Calculated properties

We ran transition-state theory on rev-vdW-DF2//r2SCAN+rVV10 on the reaction [C5H13O2Si]* + Mo(CO)6 → [C5H13O2Si]Mo(CO)5* + CO at a full inhibitor layer of trimethoxy(propyl)silane (bound by Si(nPr)(OMe)3 + H* → SiC5H13O2* + CH4O; 2.8 per nm²), less one molecule per cell, on amorphous SiO2 with 4.1 OH/nm² (1.45 nm² cell, gas at 10 Pa) (remark: not checked against measurements; one patch of a glass that a learned potential made; the slab has a lower form; with estimated vibrations) and found that its common logarithm of the net per-site reaction rate in s⁻¹ at 150 °C, competition from other reactions ignored is -13.4, its common logarithm of the net per-site reaction rate in s⁻¹ at 250 °C, competition from other reactions ignored is -11.0 and its common logarithm of the net per-site reaction rate in s⁻¹ at 350 °C, competition from other reactions ignored is -9.4.